Relaxed structures from a DFT study of these cases:
- rock-salt SrO with 1 Mg for Sr in 16 formula units; stress-free
- rock-salt MgO; stress-free

They can include metastable forms, forms that only their symmetry keeps from distorting, and reference structures, such as a clean host or a free molecule. Many lattices were held, and may come from another functional. Learned potentials proposed many of the starting structures, and made any amorphous part.

A crystal, started in the rock salt structure (MgSr15O16), relaxed in PBEsol with the lattice free:
{"group": "R3m", "cell": {"a": 14.397, "c": 8.839}, "sites": [["Mg", "3a", 0, 0, 0.453], ["O", "3a", 0, 0, 0.9965], ["O", "9b", 0.0856, 0.1711, 0.6685], ["O", "9b", 0.1493, 0.0747, 0.3454], ["O", "9b", 0.1667, 0.3334, 0.3295], ["O", "18c", 0.0003, 0.2505, 0.9998], ["Sr", "9b", 0.0835, 0.167, 0.1629], ["Sr", "9b", 0.1641, 0.0821, 0.8246], ["Sr", "9b", 0.1668, 0.3337, 0.8309], ["Sr", "18c", 0.0013, 0.2478, 0.499]]}

A crystal, started in the rock salt structure (MgSr15O16), relaxed in r2SCAN+rVV10 with the lattice free:
{"group": "R3m", "cell": {"a": 14.439, "c": 8.867}, "sites": [["Mg", "3a", 0, 0, 0.4517], ["O", "3a", 0, 0, 0.9967], ["O", "9b", 0.0001, 0.5, 0.996], ["O", "9b", 0.0854, 0.1708, 0.6681], ["O", "9b", 0.1485, 0.0742, 0.3459], ["O", "18c", 0.0004, 0.2505, 0.9997], ["Sr", "9b", 0.0835, 0.167, 0.1629], ["Sr", "9b", 0.1641, 0.082, 0.8244], ["Sr", "9b", 0.167, 0.3339, 0.8312], ["Sr", "18c", 0.0014, 0.2477, 0.4992]]}

A crystal, started in the rock salt structure (MgSr15O16), relaxed in LDA with the lattice free:
{"group": "R3m", "cell": {"a": 14.238, "c": 8.738}, "sites": [["Mg", "3a", 0, 0, 0.4564], ["O", "3a", 0, 0, 0.9967], ["O", "9b", 0.0001, 0.5, 0.996], ["O", "9b", 0.0851, 0.1703, 0.6675], ["O", "9b", 0.1494, 0.0747, 0.3456], ["O", "18c", 0.0002, 0.2504, 0.9996], ["Sr", "9b", 0.0833, 0.1667, 0.1633], ["Sr", "9b", 0.1643, 0.0821, 0.8247], ["Sr", "9b", 0.1669, 0.3338, 0.8311], ["Sr", "18c", 0.0012, 0.2477, 0.4987]]}
